Calculated properties

We ran HSEsol+SOC on the (100) facet of LaIr2In2 (I4/mmm) (8.6 Å film) and found that its density of states within about 0.2 eV of the Fermi energy is 0.453 states/eV per atom.